According to transition-state theory on r²SCAN+rVV10, the reaction O-H* + MoCl5 → O-MoCl4* + HCl at a full inhibitor layer of bis(dimethylamino)dimethylsilane (bound by SiMe2(NMe2)2 + H* → SiC4H12N* + C2H7N; 0.7 per nm²) on methylated amorphous SiO2 (a model of SiOCH), with 2.8 Si-CH3 and 1.4 OH per nm² (1.45 nm² cell, gas at 10 Pa) (remark: not checked against measurements; one patch of a glass that a learned potential made; the slab may have a lower form; with estimated vibrations) has a Arrhenius activation energy of desorption of the gaseous product (400 °C) of 0.16 eV, a log10 of the prefactor of desorption of the gaseous product in s⁻¹ (400 °C) of 13.8 and a log10 of the rate constant of desorption of the gaseous product in s⁻¹ (400 °C) of 12.6.